r2SCAN+rVV10 predicts that the etch step (*Ge)2(*GeH)GeH + HF(g) → (*Ge)(*GeH)GeHF + *GeH (HF breaking the Ge-Ge back bond) on Ge(100)-(2×1), with one H on each dimer atom (1.28 nm² cell) (remark: its k-points omit Γ, so the gap may be too wide) has a position of the slab's highest filled level prior to reaction, with the vacuum level set to zero of -4.93 eV and a lowest unoccupied orbital energy of the initial slab on the absolute vacuum scale of -3.54 eV.

r2SCAN+rVV10 gives the reaction Si-O + H2O → Si-OH + H-O of one molecule with one Si-O bond in amorphous Si₃₆F₈O₆₈ representing fluorosilicate glass (SiOF) with 7 at.% F (at one 1.62 Å bond picked for a low transition state, with the attacked Si bonded to 1 F and 3 O, and the leaving O to 2 Si at an angle of 135° to the bond, in the product) (remark: the glass is a bond-switching model) a QTAIM charge of the attacked Si center of 3.27 e, a Bader charge q(O) of the leaving atom of -1.46 e, a net Bader charge on the reacting molecule's O of -1.48 e and a Bader charge on the transferred H atom of 0.66 e.

transition-state theory on rev-vdW-DF2//r2SCAN+rVV10 gives the reaction [C5H6O2]H* + Hf(OtBu)4 → [C5H6O2]Hf(OtBu)3* + tBuOH (Hf(OtBu)4 = tetrakis(tert-butoxo)hafnium) at a full inhibitor layer of acetylacetone (enol) (bound by Hacac → C5H7O2* + ½ H2; 2.5 per nm²), less one molecule per cell, on Ru(0001) (clean surface) (1.57 nm² cell, gas at 10 Pa) (remark: not checked against measurements; an unconfirmed saddle; with estimated vibrations) an Arrhenius activation energy for reaction from the adsorbed state (250 °C) of 0.70 eV, a log k (base 10, k in s⁻¹) for the surface reaction from the adsorbed state at 250 °C of 5.1, a decadic logarithm of the reverse reaction rate constant, k in s⁻¹, at 250 °C of 10.6 and a decadic logarithm of the reaction probability per incident molecule at 250 °C of -6.7.

transition-state theory on optB88-vdW//r2SCAN+rVV10 predicts that the reaction APTES → C9H22NO3Si* + H* (by C-H scission, with the H going to the surface's N; APTES = (3-aminopropyl)triethoxysilane) on bare (100) face of TiN (1.16 nm² cell, gas at 10 Pa) (remark: r2SCAN+rVV10 missed its lab check on sticking probabilities; crowded by its periodic images; with estimated vibrations) has a log k (base 10, k in s⁻¹) for the surface reaction from the adsorbed state at 250 °C of 1.9.

HSE gives Hf₀.₅Zr₀.₅O₂ with the monoclinic P21/c structure and dual cation substitution by In (6.25%) and Ta (6.25%) (stress-free, one quasi-random Hf14Zr14In2Ta2O64 cell) a mean static relative permittivity at constant strain of 18.6, a lowest principal static dielectric constant at constant strain of 15.5, an intermediate principal value of the clamped static dielectric tensor of 19.3 and a highest principal static relative permittivity at constant strain of 21.0.

r2SCAN+rVV10 predicts that a slab model of the orthorhombic Pbcn HfO₂ (100) surface (free-standing, 6 cation layers) (indexed on a 4.9 × 5.7 × 5.2 Å cell, with 1 HF taken up on each face per 30 Å² cell) (remark: not checked against measurements; sensitive to the arrangement of H; the k-mesh can miss a band edge) has an ionisation energy (mean of both faces) of 8.22 eV, a mean electron affinity of the two faces of 3.06 eV and a computed energy gap (counting any surface states) of 5.16 eV.

r2SCAN+rVV10 gives monoclinic (P21/c) HfO2 with C on 3.12% of the cation sites (stress-free, one quasi-random Hf31CO64 cell) a mean static relative permittivity at constant strain of 16.6, a lowest principal static dielectric constant at constant strain of 14.2, an intermediate principal value of the clamped static dielectric tensor of 17.3 and a highest principal static relative permittivity at constant strain of 18.3.

r2SCAN on HSE06 geometries gives the point defect Feᵢ in alpha-alumina (charge -1, spin 1/2, about C1 symmetry, nucleus: Al with 4 O at 1.79 to 2.04 Å and 1 Fe at 2.16 Å, 2.16 Å from the atom with the most spin) (remark: this charge is never the stable one; the isotropic part lacks core polarization) an isotropic ²⁷Al HFCC of -227 MHz and a ²⁷Al dipolar hyperfine coupling b (A∥ = a_iso + 2b) of -6.62 MHz.

rev-vdW-DF2 gives Ni substituting for Mo in free-standing monolayer 2H-MoS₂ (remark: such values missed their lab check) a (−/2−) charge transition level above the VBM of 2.16 eV, a (−/2−) charge transition level below the CBM of -0.43 eV and a position of the -1/-2 defect transition level relative to E_vac of -4.00 eV.

transition-state theory with Eckart tunneling on PW6B95-D3(BJ)//ωB97X-D3(BJ) gives the gas-phase protolysis Si(CH3)3(N(CH3)2) + HI → SiI(CH3)3 + HN(CH3)2 (remark: the same calculation in ωB97M-V missed its lab check on rates; overstated, as the saddle lies below the reactants) a log10 of the high-pressure-limit rate constant (cm³ molecule⁻¹ s⁻¹) at 100 °C of -16.1, a log10 of the high-pressure-limit rate constant (cm³ molecule⁻¹ s⁻¹) at 200 °C of -15.8, a log10 of the high-pressure-limit rate constant (cm³ molecule⁻¹ s⁻¹) at 300 °C of -15.6 and a log10 of the high-pressure-limit rate constant (cm³ molecule⁻¹ s⁻¹) at 400 °C of -15.4.

r²SCAN gives a Zn atom (neighbours O at 1.92, 1.94, 1.96 and 2.15 Å; nearest metal In at 2.88 Å; 3.4 Å from the defect) at an O vacancy (charge +2; the missing O was bonded to 2 Ga and 1 Zn; nearest metals Zn at 1.8 Å, Ga at 2.2 Å, Ga at 2.3 Å, Zn at 2.9 Å and Zn at 3.4 Å) in amorphous-phase InGaZnO₄ (remark: such values missed their lab check; a learned potential made the glass) a ⁶⁷Zn quadrupolar coupling constant C_Q of 26.8 MHz and an EFG asymmetry parameter η of 0.32.

GGA-PBEsol predicts that perovskite LaScO3 ((001) film at +3% biaxial strain, space group P21/m, pseudocubic axes a ≤ b) (remark: the same calculation in r2SCAN+rVV10 missed its lab check; r2SCAN+rVV10 missed a lab check of how strain shifts anatase's soft mode) has a frequency of the soft mode polarized along a of 94 cm⁻¹, a b-axis soft-mode frequency of 116 cm⁻¹, a frequency of the c-polarised soft phonon of 142 cm⁻¹, a soft-mode fraction of the ionic dielectric tensor component ε_ion,aa of 0.11, a soft-mode dielectric strength normalised to the sum over all polar phonons (E ∥ b) of 0.54 and a soft-mode fraction of the ionic dielectric constant along c of 0.11.